DFT results

Calculations on TlCuPaSe3 in Cmcm with r2SCAN+rVV10 yield a sizes of spin moments (with spin-orbit coupling, Pa) of 0.87 μB.
Calculations on K2PbNpSe4 in P2/m with r2SCAN+rVV10 yield a sizes of spin moments (with spin-orbit coupling, Np) of 2.92 μB.
With DFT (r2SCAN), we obtain for HfFeB4 in Cmmm, orthorhombic a sizes of spin moments (with spin-orbit coupling, Fe) of 1.06 μB.
With r2SCAN+rVV10, we obtain for LiPuBr5 in C2/c, monoclinic a sizes of spin moments (with spin-orbit coupling, Pu) of 3.84 μB and a net spin moment (with spin-orbit coupling) of 3.87 μB per formula unit.